Calculated properties

reaction Al(CH3)3* + ZrF4* → Al(CH3)3F* + ZrF3* on Al-terminated D023-ZrAl3(110) by harmonic transition-state theory on rev-vdW-DF2 (remark: this method missed its lab check on barriers; the barrier may be too low, as DFT didn't follow the whole path) => log10 of the forward rate constant in s⁻¹ (200 °C, per site at unit coverages) -2.6, log10 of the forward rate constant in s⁻¹ (300 °C, per site at unit coverages) 0.3, log10 of the forward rate constant in s⁻¹ (400 °C, per site at unit coverages) 2.3, log10 of the backward rate constant in s⁻¹ (300 °C, per site at unit coverages) 7.4
Ta(HN(CH3)2)(NH)(ad) → Ta(NH)(ad) + HN(CH3)2(ad) (ε-TaN(10-11) slab, N termination) by harmonic transition-state theory on optB88-vdW//rev-vdW-DF2 (remark: the same calculation in rev-vdW-DF2 missed its lab check on barriers) => log10 of the forward rate constant in s⁻¹ (200 °C) 5.1, log10 of the forward rate constant in s⁻¹ (300 °C) 6.5, log10 of the forward rate constant in s⁻¹ (400 °C) 7.5, log10 of the backward rate constant in s⁻¹ (300 °C, per site at unit coverages) 4.4
the reaction Co(iPr-amd)2* → Co(CH3CH(CH3)NC(CH2)NCH(CH3)CH3)(iPr-amd)* + H* on Si-terminated CoSi2(111) precovered with 6.1 H per nm², 1.49 nm² cell, iPr-amd: N,N'-diisopropylacetamidinate by harmonic transition-state theory on rev-vdW-DF2 (remark: this method missed its lab check on clean surfaces' barriers; may be too fast, as any rise to the separated fragments isn't counted) => log10 of the forward rate constant in s⁻¹ (200 °C) 5.6, log10 of the forward rate constant in s⁻¹ (300 °C) 6.9, log10 of the forward rate constant in s⁻¹ (400 °C) 7.8
the reaction HCOOH* + Cl* → HCOO* + HCl* on Mo(321) precovered with 7.2 Cl per nm², 1.11 nm² cell by harmonic transition-state theory on r²SCAN+rVV10//rev-vdW-DF2 (remark: the same calculation in rev-vdW-DF2 missed its lab check on clean surfaces' barriers; the layer rearranges into a higher form than its reference, and a lower one may exist; the barrier may be too high, as the path starts above the reactants' lowest state) => log10 of the forward rate constant in s⁻¹ (200 °C, per site at unit coverages) -7.1, log10 of the forward rate constant in s⁻¹ (300 °C, per site at unit coverages) -3.5, log10 of the forward rate constant in s⁻¹ (400 °C, per site at unit coverages) -0.9
reaction Ni(iPr-amd)2* + H* → Ni(iPr-amd)* + HiPr-amd* on Ni/Si-terminated NiSi(111), HiPr-amd: N,N'-diisopropylacetamidine, iPr-amd: N,N'-diisopropylacetamidinate by harmonic transition-state theory on optB88-vdW//rev-vdW-DF2 (remark: the same calculation in rev-vdW-DF2 missed its lab check on barriers; the surface itself rearranges) => log10 of the forward rate constant in s⁻¹ (200 °C, per site at unit coverages) 2.8, log10 of the forward rate constant in s⁻¹ (300 °C, per site at unit coverages) 4.8, log10 of the forward rate constant in s⁻¹ (400 °C, per site at unit coverages) 6.1, log10 of the backward rate constant in s⁻¹ (300 °C, per site at unit coverages) -12.1
reaction Ru(Me-amd)2(CO)2* → Ru(CH3NC(CH3)NCH2)(Me-amd)(CO)2* + H* on Al-terminated RuAl(100) precovered with 1.9 Me-amd per nm², 1.61 nm² cell, Me-amd: N,N'-dimethylacetamidinate by harmonic transition-state theory on rev-vdW-DF2 (remark: this method missed its lab check on clean surfaces' barriers; may be too fast, as any rise to the separated fragments isn't counted) => log10 of the forward rate constant in s⁻¹ (200 °C) 1.1, log10 of the forward rate constant in s⁻¹ (300 °C) 3.3, log10 of the forward rate constant in s⁻¹ (400 °C) 4.8
surface step MoBr4* + Si* → MoBr3* + SiBr* on the Si-terminated Mo3Si(110) surface carrying 8.9 preadsorbed Si per nm², A = 1.35 nm² by harmonic transition-state theory on optB88-vdW//rev-vdW-DF2 (remark: the same calculation in rev-vdW-DF2 missed its lab check on clean surfaces' barriers; an adsorbed state may be short-lived; only an estimate, as no saddle converged; may be too fast, as any rise to the separated fragments isn't counted) => log10 of the forward rate constant in s⁻¹ (200 °C, per site at unit coverages) 6.1, log10 of the forward rate constant in s⁻¹ (300 °C, per site at unit coverages) 7.2, log10 of the forward rate constant in s⁻¹ (400 °C, per site at unit coverages) 8.1
the reaction Ru(CH2CHCHCH2)(PhEt)* → Ru(CH2CHCHCH2)* + PhEt* on Ru(10-15) precovered with 11.8 H per nm², 1.69 nm² cell, PhEt: ethylbenzene by harmonic transition-state theory on RPBE//rev-vdW-DF2 (remark: an adsorbate's ring lies on the surface, and has nearly left its metal; may be too fast, as any rise to the separated fragments isn't counted) => log10 of the forward rate constant in s⁻¹ (200 °C) 11.7, log10 of the forward rate constant in s⁻¹ (300 °C) 11.9, log10 of the forward rate constant in s⁻¹ (400 °C) 12.1
surface decomposition of SiF4* to SiF3* + F* on the Si termination of Mo5Si3(110) by harmonic transition-state theory on RPBE//rev-vdW-DF2 => log10 of the forward rate constant in s⁻¹ (200 °C) 0.4, log10 of the forward rate constant in s⁻¹ (300 °C) 2.4, log10 of the forward rate constant in s⁻¹ (400 °C) 3.8, log10 of the backward rate constant in s⁻¹ (300 °C, per site at unit coverages) 2.3, log10 of the reaction probability per collision from the gas (300 °C) -13.5
Cl transfer from adsorbed SiBrCl2 to the Mo/Si-terminated tetragonal MoSi2(110) surface to give SiBrCl* and Cl* by harmonic transition-state theory on rev-vdW-DF2 (remark: this method missed its lab check on barriers) => log10 of the forward rate constant in s⁻¹ (200 °C) 11.4, log10 of the forward rate constant in s⁻¹ (300 °C) 11.6, log10 of the forward rate constant in s⁻¹ (400 °C) 11.8, log10 of the backward rate constant in s⁻¹ (300 °C, per site at unit coverages) 10.5
the reaction C2H2* → 2 CH* on Al/Cu-terminated η2-CuAl(001) (axes b < c < a) by harmonic transition-state theory on optB88-vdW//rev-vdW-DF2 (remark: the same calculation in rev-vdW-DF2 missed its lab check on barriers) => log10 of the forward rate constant in s⁻¹ (200 °C) -10.4, log10 of the forward rate constant in s⁻¹ (300 °C) -6.4, log10 of the forward rate constant in s⁻¹ (400 °C) -3.5, log10 of the backward rate constant in s⁻¹ (300 °C, per site at unit coverages) -3.5, log10 of the reaction probability per collision from the gas (300 °C) -4.4
the reaction Rh(acac)(cod)* → Rh(acac)* + cod* on Rh(111) precovered with 10.2 H per nm², 1.57 nm² cell, acac: acetylacetonate, cod: 1,5-cyclooctadiene by harmonic transition-state theory on rev-vdW-DF2 (remark: this method missed its lab check on clean surfaces' barriers; only an estimate, as no saddle converged; may be too fast, as any rise to the separated fragments isn't counted) => log10 of the forward rate constant in s⁻¹ (200 °C) -4.3, log10 of the forward rate constant in s⁻¹ (300 °C) -0.7, log10 of the forward rate constant in s⁻¹ (400 °C) 1.8, log10 of the reaction probability per collision from the gas (300 °C, if the layer doesn't block it) -0.8
elementary step CC(CF3)O* + * → CF3CO* + C* on Ir(100) by harmonic transition-state theory on optB88-vdW//rev-vdW-DF2 (remark: the same calculation in rev-vdW-DF2 missed its lab check on barriers) => log10 of the forward rate constant in s⁻¹ (200 °C) 3.9, log10 of the forward rate constant in s⁻¹ (300 °C) 5.5, log10 of the forward rate constant in s⁻¹ (400 °C) 6.7, log10 of the backward rate constant in s⁻¹ (300 °C, per site at unit coverages) -1.8
the reaction cyclo[CH2CH2CHCHCH]* → CpH* + H* on Al-terminated NiAl(100) by harmonic transition-state theory on r²SCAN+rVV10//rev-vdW-DF2 (remark: the same calculation in rev-vdW-DF2 missed its lab check on barriers; the barrier may be too low, as DFT didn't follow the whole path) => log10 of the forward rate constant in s⁻¹ (200 °C) 4.8, log10 of the forward rate constant in s⁻¹ (300 °C) 6.3, log10 of the forward rate constant in s⁻¹ (400 °C) 7.4, log10 of the backward rate constant in s⁻¹ (300 °C, per site at unit coverages) 2.2
reaction HfCp2* → Hf(Cp)* + (Cp)* on Hf/N-terminated HfN(100) by harmonic transition-state theory on optB88-vdW//rev-vdW-DF2 (remark: the same calculation in rev-vdW-DF2 missed its lab check on barriers; DFT didn't follow the whole path) => log10 of the forward rate constant in s⁻¹ (200 °C) 3.4, log10 of the forward rate constant in s⁻¹ (300 °C) 5.2, log10 of the forward rate constant in s⁻¹ (400 °C) 6.5, log10 of the backward rate constant in s⁻¹ (300 °C, per site at unit coverages) 5.1
the reaction cyclo[C(CH3)(NCH3)N(CH3)SiH]* → SiHN(C(CH3)(NCH3))(CH3)* on Ni(111) by harmonic transition-state theory on optB88-vdW//rev-vdW-DF2 (remark: the same calculation in rev-vdW-DF2 missed its lab check on barriers) => log10 of the forward rate constant in s⁻¹ (200 °C) 9.7, log10 of the forward rate constant in s⁻¹ (300 °C) 10.2, log10 of the forward rate constant in s⁻¹ (400 °C) 10.5, log10 of the backward rate constant in s⁻¹ (300 °C) 3.0